First-principles data

r²SCAN+D3(BJ) predicts that HfTe$_2$S (P2$_1$/m) has a density of states within about 0.2 eV of the Fermi level of 0.214 states/eV per atom. r2SCAN predicts that NbZrMo4 (F-43m) has a density of states within about 0.2 eV of the Fermi level of 0.615 states/eV per atom. PBEsol+SOC predicts that Ba$_2$CoAl (R3m) (at the lattice parameters of Ba$_2$CoGa) has a density of states within about 0.2 eV of the Fermi level of 1.146 states/eV per atom. PBEsol gives NbPt$_2$Se$_4$Te$_2$ (C2/m) a density of states within about 0.2 eV of the Fermi level of 0.811 states/eV per atom. PBEsol predicts that Sc$_4$PTe$_4$ (C2/m) has a density of states within about 0.2 eV of the Fermi level of 0.337 states/eV per atom. LDA gives IrO2 (P42/mnm) (-1% uniaxial strain along [100]) a density of states within about 0.2 eV of the Fermi level of 0.468 states/eV per atom, an energy relative to the unstrained cell of 0.300 meV/atom and a uniaxial stress, positive in tension of -0.823 GPa. AM05+SOC predicts that Li3RhO4 (Cmmm) (remark: not the ground state) has a density of states within about 0.2 eV of the Fermi level of 0.252 states/eV per atom, a largest spin moment on one atom of 0.894 μB and a largest orbital moment on one atom, in size of 0.021 μB. HSE06 gives NbCoP (P-62m) a density of states within about 0.2 eV of the Fermi level of 0.458 states/eV per atom.